DFT results

Q: What does HSE06 hybrid DFT give for Al3NP2 in P63mc (at 2.5 GPa)?
A: The computed Eg^dir is 0.936 eV.

Task: estimate the r2SCAN+D3(BJ)-ATM result for the Ta-Nb-Mo-Pt compound Ta3NbMo3Pt in Pmmm.
Answer: atomic volume 16.5 A^3/atom

Task: estimate the evGW0@PBEsol result for Zn2SnSeS3 in Cm.
Answer: computed VBM–CBM gap 2.80 eV

Q: What does MACE-MPA-0 (machine-learned potential) give for rubidium silver telluride (RbAg3Te2) in P-3m1 (remark: doubtful: it relaxed to a cell whose proportions differ from the given one's by over 8%)?
A: The incompressibility is 12 GPa.